compound & space group & system & functional & ionisation energy [eV] & experiment \\
\hline
Zn2TiO4 & P4322 & (001) surface & r²SCAN & 6.18 & - \\
WMg$_3$N$_4$ & Pmn2$_1$, orthorhombic & (010) face & r²SCAN & 4.78 & - \\
Mg4Nb2O9 & P-3c1 & (0001) surface & r²SCAN & 5.69 & - \\
SnMnF$_6$ & R$\bar{3}$, rhombohedral & (01$\bar{1}$2) face & r²SCAN & 7.25 & - \\
GeSb$_2$Te$_4$ & R$\bar{3}$m, rhombohedral & (0001) face & r²SCAN+rVV10 & 5.05 & - \\
AlBiTeO$_6$ & P312, trigonal & (0001) face & r²SCAN & 5.51 & - \\
layered Ti$_3$Li$_2$O$_7$ & - & (001) face & r²SCAN+rVV10 & 7.34 & - \\
spinel ZnIn2O4 & Fd-3m & (100) surface & r²SCAN & 6.00 & - \\
Zn2HfO4 & C2/m & (100) surface & r²SCAN & 6.28 & - \\
SnSe$_2$ & Fd$\bar{3}$m, cubic & (210) face & r²SCAN & 5.79 & - \\
Ga$_3$SiCN$_3$ & P3m1, trigonal & (11$\bar{2}$0) face & r²SCAN & 5.40 & - \\
InAs & P4$_2$/mnm, tetragonal & (100) face & r²SCAN+rVV10 & 5.24 & InAs (F-43m): ionisation energy 5.31 eV (photothreshold) \\
ScGaB$_2$O$_6$ & R$\bar{3}$, rhombohedral & (10$\bar{1}$4) face & r²SCAN & 7.35 & - \\
InBiTe & Pnma, orthorhombic & (001) face & r²SCAN+rVV10 & 5.22 & - \\
Mg$_2$AsN$_3$ & Cmc2$_1$, orthorhombic & (100) face & r²SCAN & 4.50 & - \\
In$_{11}$S$_{16}$ & P$\bar{4}$m2, tetragonal & (110) face & r²SCAN & 5.96 & - \\